Simulation summary

Within r2SCAN+rVV10, the band of the C-H stretch of CH bonded to two C and Hf (5 modes per cell) at the reacting site before the step O-Hf(C5H5)(OH)2* + H2O → O-Hf(OH)3* + CpH (earlier: HfCp(NMe2)3 binds at O-H and loses NMe2 as HNMe2, then H2O replaces the grafted group's NMe2 with OH, releasing HNMe2 (twice)) on α-cristobalite SiO2(101) with 4.9 single silanols per nm² (1.6 nm² cell) (remark: such values missed their lab check in r2SCAN+rVV10) is found to have an intensity-weighted ⟨ν̃_harm⟩ of 3213 cm⁻¹, a Morse estimate of the anharmonic vibrational wave number of 3089 cm⁻¹ and a vibrational wavenumber in the harmonic approximation with hydrogen exchanged for deuterium of 2382 cm⁻¹. Within a mean-field microkinetic model on RPBE//rev-vdW-DF2 (worse than guessing on published processes), thermal ALD of TiSi2 on Si/Ti-terminated C54-TiSi2(131) (axes a < b < c) from Ti(N(CH3)2)2Cl2, then SiH2Cl2 (doses: 10 Pa for 2 s then 100 Pa for 10 s, with 5 s purges) (remark: this model missed its lab check; growth from the precursor alone may be false; the model has no sink for the precursor's carbon, so any that stays limits growth; some by-products' volatility is assumed; saturation is unsure, as dense layers rebuild the surface; no growth of TiSi2; that may be false, as this functional puts deposition too far uphill) is found to have a net Si gain per ALD cycle at a substrate temperature of 400 °C of 0.024 atoms/nm² and a net Ti gain per ALD cycle at a substrate temperature of 400 °C of 0.012 atoms/nm². Mg_Hf-W_Hf in monoclinic HfO₂ (charge -2, spin 1, about C1 symmetry, nucleus: O with 1 W at 1.96 Å, 1 Hf at 1.99 Å and 1 Mg at 2.17 Å, 1.96 Å from the atom with the most spin) was studied in hybrid DFT (HSE06), where its principal component of A(¹⁷O) with the smallest absolute value equals 1.81 MHz, its ¹⁷O A-tensor eigenvalue of intermediate magnitude equals 5.33 MHz, its largest-magnitude principal value of the ¹⁷O hyperfine tensor equals -5.45 MHz and its core-polarization contribution to the ¹⁷O isotropic hyperfine coupling constant equals 1.79 MHz. gaseous MoCl2(OMe) (name: dichloro(methoxo)molybdenum) was studied in binary-encounter-Bethe (BEB) theory on G0W0 levels//ωB97X-D3(BJ) (remark: not checked against measurements), where its total ionisation cross section σ_ion for 70 eV electrons equals 16.9 Å², its total ionisation cross section σ_ion for 100 eV electrons equals 16.4 Å², its total ionisation cross section σ_ion for 200 eV electrons equals 13.0 Å², its total ionisation cross section σ_ion for 500 eV electrons equals 7.64 Å² and its total ionisation cross section σ_ion for 1000 eV electrons equals 4.63 Å². Within LAK with a full core hole on r2SCAN geometries, the O atom (of those within 4 Å) whose 1s level changes most at an O vacancy (charge 0) in In-Zn-O in the amorphous phase (In:Zn at. ratio 1:1) (remark: such values missed their lab check; a learned potential made the glass; some sites may ionize in a larger cell; some sites aren't minima in HSE06; some sites include a lasting rearrangement of the glass) is found to have a mean O K-edge onset energy of the 7 sites coordinated by 1 In and 3 Zn (at a cross section of 0.25 Mb, 1 eV broadening, aligned to the experimental ZnO peak) of 531.75 eV, an O K-edge XAS centroid (528–548 eV, 1 eV broadening, calibrated to the measured ZnO peak, averaged over 25 sites) of 538.35 eV, an O K-edge XANES centroid energy (min. of 25 sites, range 528–548 eV, broadening 1 eV, calibrated to the expt. ZnO peak) of 537.93 eV, an O K-edge absorption centroid (528–548 eV, 1 eV broadening, calibrated to the measured ZnO peak, maximum over 25 sites) of 538.74 eV, a dispersion (1 s.d.) of oxygen K-edge X-ray absorption centroids across 25 sites of 0.23 eV and a centroid of the O K-edge X-ray absorption spectrum from 528 to 548 eV, broadened by 1 eV, aligned to the experimental peak of ZnO and averaged over the 10 O sites coordinated by 2 In and 2 Zn of 538.28 eV. A Cl atom (in Cl4Si2; bonded to Si) of the adsorbed product of the step O-H* + O-Si(SiCl3)Cl2* → (O)2Si(SiCl3)Cl* + HCl (earlier: Si2Cl6 binds at O-H and loses Cl as HCl; SiCl3 = trichlorosilyl) on surface-hydroxylated (0001) α-Al₂O₃ (areal density of bridging OH = 15.3 nm⁻²) (θ = 0.73 nm⁻²) was studied in r2SCAN+rVV10 (remark: the product may have lower forms), where its length of the Cl–Si bond equals 2.09 angstrom and its height above the topmost non-hydrogen atom of the adsorbate-free surface equals 2.5 angstrom. An O atom (bonded to 2 In and 1 Ga at 1.84 to 2.09 Å) in amorphous In-Ga oxide (In:Ga = 1:2) (defect-free, quenched sample 8) was studied in DFT (r2SCAN) (remark: such values missed their lab check; a learned potential made the glass), where its ¹⁷O quadrupole coupling constant (C_Q) equals -4.71 MHz and its electric-field-gradient (EFG) asymmetry η equals 0.88. Within RPBE on r2SCAN geometries, La substituting for Nb in amorphous NbN (average over sites) (remark: not checked against measurements; a learned potential made the glass; some hops differ from the host atom's; sites were chosen for an easy hop of the host's atom) is found to have an impurity–vacancy binding energy with a neighboring V_Nb (positive values mean attraction) of 0.95 eV. gaseous LaH(tBu)2 (name: bis(tert-butyl)hydridolanthanum) was studied in B2GP-PLYP-D3(BJ)//ωB97X-D3(BJ) (remark: not checked against measurements), where its vertical ionisation energy (VIE) equals 6.95 eV, its IE_ad equals 6.09 eV, its EA (vertical) equals 0.29 eV, its adiabatic electron affinity EA_ad (anion undergoes rearrangement) equals 0.55 eV and its VDE of the anion after isomerisation equals 0.62 eV. Within RPBE, ScAl₃ (Pm-3m) (L1₂, equal biaxial tensile strain within (110), zero stress normal to the plane) (remark: past the first instability in r2SCAN) is found to have an average in-plane true stress at 14% biaxial strain of 13.0 GPa, an average in-plane true stress at 16% biaxial strain of 13.5 GPa, an average in-plane true stress at 18% biaxial strain of 13.7 GPa, an average in-plane true stress at 20% biaxial strain of 13.7 GPa, an average in-plane true stress at 22% biaxial strain of 13.6 GPa and an average in-plane true stress at 24% biaxial strain of 13.5 GPa. RhCl(PF₃)₂ adsorbed on Rh(211) with an O precoverage of 7.9 nm⁻² (slab area 1.78 × 10⁻¹⁴ cm² per cell) was studied in optB88-vdW//rev-vdW-DF2 (remark: the same calculation in rev-vdW-DF2 missed its lab check on clean surfaces; the surface itself rearranges; the layer rearranges into a higher form than its reference, and a lower one may exist; it may split as it lands), where its binding energy to the surface (negative if bound) equals -2.69 eV. Within DFT (r2SCAN), a Si vacancy with added 4 H near the interface of amorphous SiO2 on amorphous InGaZnO4 (1.8 Å into the amorphous SiO2 from interface 1) (remark: one site in one model; includes a wider rearrangement of the stack; not checked against measurements) is found to have an Eb (positive = bound) vs. 4 isolated interstitial H atoms 4.1 Å into a-SiO₂, EF at the VBM of a-InGaZnO₄ of 2.35 eV and an Eb (positive = bound) vs. 4 isolated interstitial H atoms 4.1 Å into a-SiO₂, EF at midgap of a-InGaZnO₄ of 5.96 eV. Within HSE06 (partly with r2SCAN force constants) + T-matrix and Boltzmann transport, Co on C's site in C (Fd-3m) (charge -2, 3 unpaired electrons, no free-carrier scattering, 1e20 defects/cm³, 300 K, relaxation-time approximation) (remark: the same calculation in r2SCAN missed its lab check on dopants that give free carriers; leaves out scattering by the defect's spin or reorientation; from a small supercell, whose images affect the defect strongly) is found to have an upper cutoff frequency for 50% of the cumulative phonon thermal conductivity of 5.3 THz and a phonon mean free path at 50% cumulative thermal conductivity of 1200 nm. polar orthorhombic (Pca21) Hf0.5Zr0.5O2 with Ba on 6.25% of the cation sites and W on 6.25% of the cation sites (stress-free, one quasi-random Hf14Zr14Ba2W2O64 cell, single domain, axis 1 the long one and 3 along the polarization as counted from fluorite) was studied in DFT-PBEsol (remark: not checked against measurements), where its d33,f (clamped film, along c) equals -5.82 pm/V. GaAlAs₂ (P-4m2) doped with carbon to 3.4×10²⁰ cm⁻³ (1.56% of the arsenic sites) (neutral dopants arranged periodically in an ordered alloy, fixed undoped r2SCAN cell, without spin-orbit interaction) was studied in LAK on r2SCAN geometries (remark: the same calculation in HSE06 missed its lab check), where its calculated Eg(doped) − Eg(undoped), taken between host-like band edges equals -0.025 eV. H_i defect near the interface of the h-BN/monolayer WSe₂ heterostack (0.5 Å deep on the ML WSe₂ side of interface 2, +1 charge state bonded to 1 N, -1 charge state bonded to 1 B) was studied in r2SCAN+rVV10 (remark: one site in one model; includes a wider rearrangement of the stack; not converged with the cell's size; the same calculation in HSE06 missed its lab check), where its U_eff (q = 0) equals -0.52 eV. the reaction C2H6* → 2 CH3* on Al-terminated Ni2Al3(10-11) was studied in r2SCAN+rVV10//rev-vdW-DF2 (remark: the same calculation in rev-vdW-DF2 missed its lab check), where its barrier height from the adsorbed reactant to the transition state equals 2.18 eV and its apparent activation barrier, referenced to the gas-phase reactant equals 1.96 eV. the decomposition of chemisorbed or physisorbed SiCl₃CH₃ to surface-bound SiCl₂CH₃ and Cl on Co/Si-terminated CoSi₂(110) was studied in RPBE//rev-vdW-DF2 (remark: the reactant is unbound in this method, so this means little), where its barrier height from the adsorbed reactant to the transition state equals 1.00 eV. The point defect As_Zn in ZnTe (in the q = +1 charge state) was studied in DFT-PBEsol (remark: from a small supercell, whose images affect the defect strongly), where its nearest-neighbor As–Te distance (4 Te atoms) equals 2.79 angstrom and its longitudinal force constant ΦL(As–Te) for the 4 Te atoms nearest to As equals 3.3 eV/Å². Within harmonic transition-state theory on RPBE//rev-vdW-DF2, the reaction Ni(CH2CHCH2)(Cp)* → Ni(CH2CHCH)(Cp)* + H* on Ni/Si-terminated NiSi(010) (axes b < a < c) (remark: an adsorbate's ring lies on the surface, and has nearly left its metal) is found to have a log10 of the backward rate constant in site⁻¹ s⁻¹ at 300 °C and unit coverages of 2.0. Within r2SCAN on r2SCAN+rVV10 geometries, a surface O atom (bonded to 3 Y, and to Hf of the adsorbate; 0.6 Å below the adsorbate-free surface's top heavy atom; one of 3 alike) beside reacted HfCl4 (split into Cl3Hf (on O and Y) and Cl (on Y)) on bixbyite-phase Y₂O₃(111) after hydroxylation, with 3.1 OH/nm² in bridging positions (θ = 0.52 nm⁻²) (remark: other products may be lower) is found to have a Bader atomic charge q(O) in the electronic ground state of -1.40 e, a q_Bader(O) with the core hole (hole charge included) of -0.84 e and a full span of initial-state O 1s XPS shifts within the set of like atoms (highest − lowest) of 0.18 eV. sphalerite-type GaN with Ca and Nb occupying 16.7% and 8.33% of the cation sublattice, respectively (zero pressure, one Ga₃₆Ca₈Nb₄N₄₈ SQS) was studied in HSE06 on r2SCAN+rVV10 geometries (remark: not checked against measurements), where its valence band edge relative to the wurtzite VBM, with levels aligned at the anions equals 0.48 eV and its conduction band minimum relative to that of the wurtzite phase, anion-aligned equals -0.33 eV. Within r2SCAN+rVV10, a short-circuited TiN(111)/Hf₀.₅Zr₀.₅O₂(001)/TiN(111) capacitor with a polar Pca2_1 film and Ti-terminated electrodes (film: 8 cation layers of ordered alloy, electrodes: rock-salt TiN strained to film, model: abrupt and single-domain, P reference: cubic fluorite, top interface: 1/2 N added per outermost cation, P direction: toward top) (remark: the same calculation in HSE06 missed its lab check; a band edge is near the Fermi level in r2SCAN+rVV10, so carriers may spill into the film; electrons in the film probably pin an interface's barrier) is found to have a Schottky barrier for electrons ΦBn (P toward the contact) of 0.25 eV. Within r2SCAN on an unrelaxed geometry taken from a crystal, gaseous Ti(C12H21Si)2 (C12H21Si has SMILES Cc1c(C)c([Si](C)(C)C)[c-](C)c1C) (from the crystal with space group Cmce, 2 formula units per primitive cell) is found to have a S = 0 − S = 1 energy difference of 69 kJ/mol.